DFT results

crystal  space group  system  functional  remark  result
V2MoO6  P42/mnm  (100) surface, 4.7 Å film  HSE06  -  ionization potential (IP) 5.76 eV
La$_3$MoO$_6$  R-3  -  mBEEF  not the ground state  highest spin magnetic moment among all atomic sites 2.500 μB
RhCo2  P4/nmm  -  PBEsol  -  V/N 11.6 Å3/atom
Sc3NiZn2  C2/m  Pd substituting for Ni, 1 in 4  r2SCAN  -  a-axis length 4.658 Å; unit-cell parameter b 13.85 Å; cell length c 3.285 Å; average of the 8 shortest interatomic distances from the doping site 2.837 Å; atomic volume change ΔΩ/Ω$_0$ 1.181 %
In$_3$Se$_2$  Fdd2  neutral selenium interstitial, supercell of 30 atoms, under indium-rich conditions  rev-vdW-DF2  doubtful: it includes the strain energy of another functional's geometry  defect formation energy 1.72 eV
MgZnAg4Si2S8  Amm2  -  B1WC  doubtful: it includes the strain energy of another functional's geometry  mixing enthalpy with respect to I-42m MgAg$_2$SiS$_4$ and I-42m ZnAg$_2$SiS$_4$ 3.247 meV/atom
Ga$_2$AlB$_5$N$_8$  R3m  substitutional arsenic on the nitrogen site (site 7 of 8), 12.5% As doping  AM05  -  calculated HOMO-LUMO energy gap ΔE$_{HL}$ 0.000 eV
CdSnO3  P21/m  (010) surface, 9.8 Å film  HSEsol  -  ionization potential (IP) 6.92 eV
ThOHCl  R-3m  nanosheet, 2L  r2SCAN+D3(BJ)  doubtful  electron effective mass m* 3.38 mₑ
Y$_3$CuAl$_3$Ge$_2$  P-62m  -  PET-OMAD-S (machine-learned potential)  -  Voigt–Reuss–Hill shear modulus 45.30 GPa; Young's modulus (Voigt–Reuss–Hill average) 114.9 GPa; elastic stiffness constant C$_{11}$ 121.9 GPa; elastic stiffness constant C$_{12}$ 65.88 GPa; elastic stiffness constant C$_{13}$ 53.72 GPa; elastic stiffness constant C$_{33}$ 154.8 GPa
HfMoSi$_4$  P4/mmm  (110) surface, 4.5-Å-thick slab  r2SCAN  -  work function φ 4.10 eV
WCo$_4$Rh$_4$  Cm  -  MACE-MPA-0 (machine-learned potential)  -  Debye temperature from elastic constants 442.7 K
zircon-type ScVO4  I41/amd  (110) surface, 4.8 Å film  HSE06  -  electron affinity χ 4.45 eV
RhAsTe  Pca21  (100) surface, 9.2 Å film  BEEF-vdW  -  work function φ 5.01 eV
ScIr2In  P4/mmm  neutral Sc vacancy, 32-atom cell  HSE06  -  electronic density of states near the Fermi level (within about 0.4 eV) 0.290 states/eV per atom
BaH$_2$O$_7$Cl$_2$  C2/c  -  LAK  -  calculated largest E$_g$ near the Fermi energy 6.060 eV; calculated HOMO-LUMO energy gap ΔE$_{HL}$ 6.060 eV